DFT results

Q: What does PET-MAD-S 1.6 (machine-learned potential) give for orthorhombic Cu2CdHfSe2Te2 (Fmm2, no. 42)?
A: The Hill-averaged shear modulus GH is 13.65 GPa, the modulus of elasticity (Hill average) is 37.85 GPa, the Poisson's ratio (Hill) is 0.387, the longitudinal wave speed cL in a polycrystal is 3.402 km s⁻¹, the S-wave velocity of the polycrystalline material is 1.461 km s⁻¹ and the Debye temperature from elastic wave velocities is 163.9 K.

Q: What does MACE-MPA-0 (machine-learned potential) give for cubic ScNi4Zn (F-43m, no. 216)?
A: The Hill-averaged shear modulus GH is 60.36 GPa, the modulus of elasticity (Hill average) is 158.4 GPa, the c11 is 203.9 GPa, the c12 is 108.7 GPa, the c44 is 70.76 GPa and the Poisson's ratio (Hill) is 0.312.

Task: estimate the PET-OMAD-S (machine-learned potential) result for monoclinic HgCd2Te3 (Cm, no. 8) (with the lattice vectors of HgZn2Te3) (remark: doubtful: this method may have relaxed the cell to another structure than the given one).
Answer: Hill-averaged shear modulus GH 10.69 GPa and modulus of elasticity (Hill average) 29.42 GPa

Task: estimate the PET-OMAD-S (machine-learned potential) result for tetragonal Ir5Ag (P4/mmm, no. 123).
Answer: Hill-averaged shear modulus GH 158.5 GPa, modulus of elasticity (Hill average) 400.9 GPa, c11 589.2 GPa, c12 134.4 GPa, c13 181.0 GPa and c33 408.4 GPa

Task: estimate the PET-OMat-S (machine-learned potential) result for orthorhombic Cu2InBSe4 (Ama2, no. 40).
Answer: Hill-averaged shear modulus GH 25.14 GPa, modulus of elasticity (Hill average) 66.60 GPa, Γ-point frequency of the computational cell's topmost phonon branch 578.8 cm-1, total energy with respect to the I-4-ordered phase 32.00 meV/atom, Poisson's ratio (Hill) 0.324 and longitudinal wave speed cL in a polycrystal 4.164 km s⁻¹

Q: What does PET-MAD-S 1.6 (machine-learned potential) give for Hf6CO2 (P-31m)?
A: The Hill-averaged shear modulus GH is 78.62 GPa, the modulus of elasticity (Hill average) is 201.7 GPa, the c11 is 249.0 GPa, the c12 is 111.8 GPa, the c13 is 98.20 GPa and the c33 is 280.2 GPa.

Q: What does MACE-MPA-0 (machine-learned potential) give for KRuAlH6 (P312)?
A: The Hill-averaged shear modulus GH is 18.60 GPa, the modulus of elasticity (Hill average) is 49.21 GPa, the c11 is 144.2 GPa, the c12 is 55.18 GPa, the c13 is 24.44 GPa and the c33 is 34.71 GPa.

Task: estimate the SevenNet-0 (machine-learned potential) result for monoclinic BaCuMnSe3 (P21/m, no. 11).
Answer: Hill-averaged shear modulus GH 15.34 GPa, modulus of elasticity (Hill average) 40.93 GPa, Poisson's ratio (Hill) 0.334, longitudinal wave speed cL in a polycrystal 3.313 km s⁻¹, S-wave velocity of the polycrystalline material 1.655 km s⁻¹ and Debye temperature from elastic wave velocities 190.7 K

Task: estimate the AM05 result for cubic K2SnCl6 (Fm-3m, no. 225).
Answer: Hill-averaged shear modulus GH 5.66 GPa, modulus of elasticity (Hill average) 14.38 GPa, c11 16.42 GPa, c12 7.52 GPa and c44 6.64 GPa

Task: estimate the r2SCAN+D3(BJ) result for hexagonal ZrS2 (P63mc, no. 186) (with the lattice vectors of ZrSe2).
Answer: Hill-averaged shear modulus GH 15.70 GPa, modulus of elasticity (Hill average) 35.69 GPa, c11 110.1 GPa, c12 15.17 GPa and c13 -1.62 GPa

Q: What does PET-MAD-S 1.6 (machine-learned potential) give for rhombohedral BaHgZn2 (R3m, no. 160)?
A: The Hill-averaged shear modulus GH is 16.09 GPa, the modulus of elasticity (Hill average) is 42.55 GPa, the c11 is 67.23 GPa, the c12 is 30.24 GPa, the c13 is 27.42 GPa and the c33 is 57.01 GPa.

Task: estimate the PET-MAD-S 1.6 (machine-learned potential) result for tetragonal SrMgPd2Zn (I-4m2, no. 119).
Answer: Hill-averaged shear modulus GH 23.33 GPa, modulus of elasticity (Hill average) 62.54 GPa, c11 85.41 GPa, c12 44.20 GPa, c13 57.96 GPa and c33 108.0 GPa

Q: What does PET-OMat-S (machine-learned potential) give for rhombohedral Rb3VSeTe3 (R3m, no. 160)?
A: The Hill-averaged shear modulus GH is 7.32 GPa, the modulus of elasticity (Hill average) is 18.20 GPa, the c11 is 19.88 GPa, the c12 is 5.56 GPa, the c13 is 8.12 GPa and the c33 is 23.94 GPa.

Task: estimate the rev-vdW-DF2 result for rhombohedral Ag2TeBr6 (R-3, no. 148).
Answer: Hill-averaged shear modulus GH 7.59 GPa, modulus of elasticity (Hill average) 19.97 GPa, c11 34.58 GPa, c12 16.95 GPa and c13 10.99 GPa

Q: What does PBEsol give for CsRbNiH4 (I-4m2)?
A: The Hill-averaged shear modulus GH is 5.81 GPa, the modulus of elasticity (Hill average) is 15.30 GPa, the c11 is 18.11 GPa, the c12 is 10.80 GPa and the c13 is 10.13 GPa.

Task: estimate the PET-MAD-S 1.6 (machine-learned potential) result for ZrTaAg8 (C2/m).
Answer: Hill-averaged shear modulus GH 38.22 GPa, modulus of elasticity (Hill average) 104.1 GPa, Poisson's ratio (Hill) 0.362, longitudinal wave speed cL in a polycrystal 4.073 km s⁻¹, S-wave velocity of the polycrystalline material 1.894 km s⁻¹ and Debye temperature from elastic wave velocities 243.7 K

Task: estimate the PBEsol result for monoclinic Pb3BeSSe3 (Cm, no. 8).
Answer: Hill-averaged shear modulus GH 12.08 GPa, modulus of elasticity (Hill average) 31.46 GPa, Poisson's ratio (Hill) 0.302, longitudinal wave speed cL in a polycrystal 2.459 km s⁻¹ and S-wave velocity of the polycrystalline material 1.309 km s⁻¹

Q: What does MACE-MPA-0 (machine-learned potential) give for cubic NaLaTa2O6 (Fm-3m, no. 225)?
A: The Hill-averaged shear modulus GH is 60.52 GPa, the modulus of elasticity (Hill average) is 165.4 GPa, the c11 is 395.6 GPa, the c12 is 112.5 GPa, the c44 is 31.40 GPa and the Poisson's ratio (Hill) is 0.367.

Q: What does MACE-MPA-0 (machine-learned potential) give for Nb4Si2BC (P312)?
A: The Hill-averaged shear modulus GH is 81.25 GPa, the modulus of elasticity (Hill average) is 206.9 GPa, the c11 is 212.9 GPa, the c12 is 77.89 GPa, the c13 is 140.7 GPa and the c33 is 283.8 GPa.

Task: estimate the PET-OMat-S (machine-learned potential) result for TiCo4Al3 (I4/mmm).
Answer: Hill-averaged shear modulus GH 76.76 GPa, modulus of elasticity (Hill average) 201.3 GPa, c11 316.4 GPa, c12 64.00 GPa, c13 149.4 GPa and c33 238.5 GPa

Task: estimate the EAM (force field) result for tetragonal Pd6NiAg (P4/mmm, no. 123).
Answer: Hill-averaged shear modulus GH 46.31 GPa, modulus of elasticity (Hill average) 127.7 GPa, c11 212.6 GPa, c12 161.8 GPa, c13 157.7 GPa and c33 207.5 GPa

Task: estimate the MACE-MPA-0 (machine-learned potential) result for Fe6PtPd (Cm).
Answer: Hill-averaged shear modulus GH 41.25 GPa, modulus of elasticity (Hill average) 113.5 GPa, Γ-point frequency of the computational cell's topmost phonon branch 208.6 cm-1, total energy with respect to the P4/mmm-ordered phase -0.074 meV/atom, Poisson's ratio (Hill) 0.376 and longitudinal wave speed cL in a polycrystal 4.523 km s⁻¹

Q: What does PET-OMAD-S (machine-learned potential) give for BaCu2Si (P63/mmc)?
A: The Hill-averaged shear modulus GH is 24.55 GPa, the modulus of elasticity (Hill average) is 64.13 GPa, the c11 is 134.8 GPa, the c12 is 40.01 GPa, the c13 is 21.64 GPa and the c33 is 80.98 GPa.

Q: What does PBEsol give for tetragonal Li4IrO4 (I4/m, no. 87) (remark: not the ground state)?
A: The Hill-averaged shear modulus GH is 23.19 GPa, the modulus of elasticity (Hill average) is 61.18 GPa, the c11 is 68.11 GPa, the c12 is 37.16 GPa, the c13 is 63.20 GPa and the c33 is 107.5 GPa.

Q: What does SevenNet-l3i5 (machine-learned potential) give for tetragonal ZrNbCoSi2 (I-4m2, no. 119)?
A: The Hill-averaged shear modulus GH is 48.04 GPa, the modulus of elasticity (Hill average) is 131.1 GPa, the c11 is 196.8 GPa, the c12 is 163.7 GPa, the c13 is 118.0 GPa and the c33 is 256.1 GPa.

Q: What does PET-OMat-S (machine-learned potential) give for Hg3Sn2Se5 (I4/mmm)?
A: The Hill-averaged shear modulus GH is 18.04 GPa, the modulus of elasticity (Hill average) is 48.39 GPa, the c11 is 73.32 GPa, the c12 is 40.58 GPa, the c13 is 38.32 GPa and the c33 is 76.18 GPa.

Task: estimate the PBEsol result for IrSbTe (Pmn21).
Answer: Hill-averaged shear modulus GH 72.39 GPa, modulus of elasticity (Hill average) 183.5 GPa, Poisson's ratio (Hill) 0.267, longitudinal wave speed cL in a polycrystal 4.611 km s⁻¹, S-wave velocity of the polycrystalline material 2.599 km s⁻¹ and Debye temperature from elastic wave velocities 303.5 K

Q: What does PET-OMAD-S (machine-learned potential) give for SrAg4Sn (F-43m)?
A: The Hill-averaged shear modulus GH is 26.60 GPa, the modulus of elasticity (Hill average) is 71.03 GPa, the c11 is 98.01 GPa, the c12 is 58.73 GPa, the c44 is 32.59 GPa and the Poisson's ratio (Hill) is 0.335.

Task: estimate the PET-OMat-S (machine-learned potential) result for orthorhombic ordered Zn0.5Cd0.5S0.5Se0.25Te0.25 (Amm2, no. 38).
Answer: Hill-averaged shear modulus GH 20.56 GPa, modulus of elasticity (Hill average) 54.22 GPa, Poisson's ratio (Hill) 0.318, longitudinal wave speed cL in a polycrystal 3.947 km s⁻¹, S-wave velocity of the polycrystalline material 2.038 km s⁻¹ and Debye temperature from elastic wave velocities 228.6 K

Task: estimate the PET-OMat-S (machine-learned potential) result for triclinic ordered CaSb1.5As0.5P (P1, no. 1).
Answer: Hill-averaged shear modulus GH 17.84 GPa, modulus of elasticity (Hill average) 46.26 GPa, Poisson's ratio (Hill) 0.296, longitudinal wave speed cL in a polycrystal 3.711 km s⁻¹, S-wave velocity of the polycrystalline material 1.996 km s⁻¹ and Debye temperature from elastic wave velocities 221.2 K

Task: estimate the PET-OMat-S (machine-learned potential) result for orthorhombic V11Co (Immm, no. 71).
Answer: Hill-averaged shear modulus GH 29.71 GPa, modulus of elasticity (Hill average) 84.49 GPa, Poisson's ratio (Hill) 0.422, longitudinal wave speed cL in a polycrystal 5.793 km s⁻¹, S-wave velocity of the polycrystalline material 2.131 km s⁻¹ and Debye temperature from elastic wave velocities 305.6 K

Task: estimate the PET-OMat-S (machine-learned potential) result for monoclinic Zr2CoSb (P21/m, no. 11).
Answer: Hill-averaged shear modulus GH 58.62 GPa, modulus of elasticity (Hill average) 150.1 GPa, Poisson's ratio (Hill) 0.280, longitudinal wave speed cL in a polycrystal 5.035 km s⁻¹, S-wave velocity of the polycrystalline material 2.782 km s⁻¹ and Debye temperature from elastic wave velocities 340.5 K